With PBEsol+SOC, we obtain for Gd2CN2O2 (No. 164) a largest spin moment on one atom of 6.738 μB and a largest orbital moment on one atom, in size of 0.015 μB.

Calculations on HfNbSnS6 (No. 146) with HSE06 hybrid DFT yield a density of states within about 0.2 eV of the Fermi level of 0.165 states/eV per atom.

With rVV10, we obtain for C10H12Sb2O4 (No. 2) a volume of 11.6 Å³/atom.

Calculations on RbNa2Cu3P2 (R-3m) with HSE06 hybrid DFT yield a theoretical band gap of 1.42 eV.

Calculations on Y2AuMg (No. 225) (in the unit cell of Y2AuZn) with rev-vdW-DF2 yield a theoretical band gap of 0.00 eV.

With PET-OMat-S (machine-learned potential), we obtain for Ag3AuSb4Te4 (P-1) (P-1 order with 33% unlike pairs) a formation energy of -0.04 eV/atom.

Calculations on Cs2LiCoC6N6 (No. 225) with WC (remark: doubtful) yield a mean electron effective mass of 6.61 m_e.

Calculations on MoIrNi (No. 11) with vdW-DF-C09 yield a volume of 13.3 Å³/atom.

Calculations on Ag2Cu3CoSn2 (No. 6) with r2SCAN meta-GGA yield a lattice constant a of 4.656 Å, a lattice constant b of 4.412 Å, a lattice constant c of 5.977 Å, a density of 9.504 g/cm³, a mean distance to the nearest neighbour of 2.645 Å and a β of the conventional cell of 90.69 °.

With HSE06 hybrid DFT, we obtain for Ca3GeO5 (P-43m) (-1.5% biaxial strain in the (001) plane, other dimensions held) a mean electron effective mass of 0.42 m_e.

Calculations on Cr2PtCu (No. 123) with HSE12 yield a net magnetic moment of 0.00 μB/atom.

Calculations on TaNb7 (No. 71) (in the unit cell of TaMo7) with HISS yield a theoretical band gap of 0.00 eV.

With DFT (PBEsol), we obtain for PtCuO2 (No. 166) a lowest optical phonon at the zone centre (negative if imaginary) of 150.1 cm⁻¹.

Calculations on Co4Au5 (No. 139) (magnetic moments reversed on every other (001) plane) with r2SCAN meta-GGA (remark: doubtful: it includes the strain energy of another functional's geometry) yield an energy relative to the ferromagnetic start of 254.3 meV per Co atom.

With HSE06+D3, we obtain for C2N4O4S3 (C2/c) (at 1.5 GPa) a longest distance from O to its first shell of neighbours of 1.227 Å and a change in volume of -10.14 %.

When Si (Fd-3m) is measured, the bulk modulus is 98.8 GPa (300 K). Calculations on hexagonal diamond Si (P63/mmc) with CHGNet 0.3.0 (machine-learned potential) yield a bulk modulus of 85 GPa.